First-principles data

Q: What does r2SCAN shifted to the HSE06 gap give for Cs2U2O16Se3 (P-42_1m, No. 113)?
A: The real part of the refractive index at 589 nm with the electric field perpendicular to c is 1.74 and the refractive index along the c axis at 589 nm is 1.77.

Task: estimate the r2SCAN meta-GGA result for Cu6Au5Sb (Immm).
Answer: ε_2^inter(0.5 eV) 133, ε_2^inter(0.75 eV) 74, ε_2^inter(1 eV) 43, ε_2^inter(1.25 eV) 26, ε_2^inter(1.5 eV) 17 and ε_2^inter(2 eV) 11